GaAlAs2 (P-4m2) with Zn on 6.25% of the Al sites (6.8×10²⁰ cm⁻³), ordered alloy, periodic array of neutral dopants, at the undoped r2SCAN lattice, no spin-orbit coupling / DFT (r2SCAN) (remark: not checked against measurements) / dopant scattering strength for holes 0.21 eV from the band edge at scattering vector 0.55 Å⁻¹, as rms matrix element times cell volume 2 eV Å³
AlAs (space group F-43m) doped with 6.8×10²⁰ cm⁻³ Be occupying 3.12% of the Al sublattice, periodic charge-neutral doping, pristine r2SCAN lattice constants, SOC not included / LAK on r2SCAN geometries (remark: not checked against measurements) / dopant scattering strength for holes 0.17 eV from the band edge at scattering vector 0.55 Å⁻¹, as rms matrix element times cell volume 30 eV Å³
InAs (space group F-43m) doped with 5.6×10²⁰ cm⁻³ Ca occupying 3.12% of the In sublattice, periodic dopant array, charge state q = 0, cell fixed to the undoped r2SCAN+rVV10 lattice, no SOC / TASK on r2SCAN geometries (remark: not checked against measurements) / dopant scattering strength for holes 0.24 eV from the band edge at scattering vector 0.52 Å⁻¹, as rms matrix element times cell volume 43 eV Å³
CdTe (F-43m) with As on 1.56% of the Te sites (2.3×10²⁰ cm⁻³), periodic array of neutral dopants, at the undoped r2SCAN+rVV10 lattice, no spin-orbit coupling / DFT (r2SCAN) (remark: not checked against measurements) / dopant scattering strength for holes 0.12 eV from the band edge at scattering vector 0.42 Å⁻¹, as rms matrix element times cell volume 58 eV Å³
BP (F-43m) with Be on 6.25% of the B sites (2.7×10²¹ cm⁻³), periodic array of neutral dopants, at the undoped r2SCAN lattice, no spin-orbit coupling / HSE06 on r2SCAN geometries (remark: not checked against measurements) / dopant scattering strength for holes 0.48 eV from the band edge at scattering vector 0.98 Å⁻¹, as rms matrix element times cell volume 90 eV Å³
InSb (space group F-43m) doped with 9.0×10²⁰ cm⁻³ Mg occupying 6.25% of the In sublattice, periodic dopant array, charge state q = 0, cell fixed to the undoped r2SCAN+rVV10 lattice, no SOC / LAK on r2SCAN geometries (remark: not checked against measurements) / dopant scattering strength for holes 0.27 eV from the band edge at scattering vector 0.68 Å⁻¹, as rms matrix element times cell volume 29 eV Å³
AlP (space group F-43m) doped with 7.6×10²⁰ cm⁻³ Zn occupying 3.12% of the Al sublattice, periodic charge-neutral doping, pristine r2SCAN lattice constants, SOC not included / DFT (r2SCAN) (remark: not checked against measurements) / dopant scattering strength for holes 0.15 eV from the band edge at scattering vector 0.57 Å⁻¹, as rms matrix element times cell volume 64 eV Å³
AlSb (space group F-43m) doped with 5.4×10²⁰ cm⁻³ Zn occupying 3.12% of the Al sublattice, periodic dopant array, charge state q = 0, cell fixed to the undoped r2SCAN+rVV10 lattice, no SOC / HSE06 on r2SCAN geometries (remark: not checked against measurements) / dopant scattering strength for holes 0.21 eV from the band edge at scattering vector 0.51 Å⁻¹, as rms matrix element times cell volume 63 eV Å³
silicon-doped GaAlAs2 (P-4m2) with [Si_As] = 1.4×10²¹ cm⁻³ (6.25% of that sublattice), ordered alloy phase, periodic dopants in the neutral charge state, undoped r2SCAN lattice vectors, spin-orbit effects omitted / DFT (r2SCAN) (remark: not checked against measurements) / dopant scattering strength for holes 0.23 eV from the band edge at scattering vector 0.78 Å⁻¹, as rms matrix element times cell volume 100 eV Å³
crystalline AlAs (F-43m) containing 6.25 Mg_Al impurities per hundred Al sites (1.4×10²¹ cm⁻³), periodic charge-neutral doping, pristine r2SCAN lattice constants, SOC not included / DFT (r2SCAN) (remark: not checked against measurements) / dopant scattering strength for holes 0.18 eV from the band edge at scattering vector 0.78 Å⁻¹, as rms matrix element times cell volume 68 eV Å³
AlAs (F-43m) with Cd on 3.12% of the Al sites (6.8×10²⁰ cm⁻³), periodic array of neutral dopants, at the undoped r2SCAN lattice, no spin-orbit coupling / LAK on r2SCAN geometries (remark: not checked against measurements) / dopant scattering strength for holes 0.17 eV from the band edge at scattering vector 0.55 Å⁻¹, as rms matrix element times cell volume 110 eV Å³
γ-InSe (R3m) doped with P on 3.12% of the Se sites (5.3×10²⁰ cm⁻³), bulk, neutral dopants in a periodic supercell, site with 3 In neighbors below the layer midplane (along z), pristine r2SCAN+rVV10 lattice constants, 3m site symmetry, SOC neglected / LAK on r2SCAN+rVV10 geometries (remark: not checked against measurements; another form is close in energy, and other methods may prefer it) / dopant scattering strength for holes 0.36 eV from the band edge at scattering vector 0.52 Å⁻¹, as rms matrix element times cell volume 210 eV Å³
cubic BN (F-43m) doped with Be on 1.56% of the B sites (1.3×10²¹ cm⁻³), periodic charge-neutral doping, pristine r2SCAN lattice constants, SOC not included / DFT (r2SCAN) (remark: not checked against measurements) / dopant scattering strength for holes 0.30 eV from the band edge at scattering vector 0.75 Å⁻¹, as rms matrix element times cell volume 13 eV Å³
GaP (space group F-43m) doped with 7.7×10²⁰ cm⁻³ C occupying 3.12% of the P sublattice, periodic charge-neutral doping, pristine r2SCAN lattice constants, SOC not included / LAK on r2SCAN geometries (remark: not checked against measurements) / dopant scattering strength for holes 0.27 eV from the band edge at scattering vector 0.58 Å⁻¹, as rms matrix element times cell volume 30 eV Å³
GaAs (F-43m) with Ca on 6.25% of the Ga sites (1.4×10²¹ cm⁻³), periodic array of neutral dopants, at the undoped r2SCAN lattice, no spin-orbit coupling / DFT (r2SCAN) (remark: not checked against measurements) / dopant scattering strength for holes 0.29 eV from the band edge at scattering vector 0.78 Å⁻¹, as rms matrix element times cell volume 78 eV Å³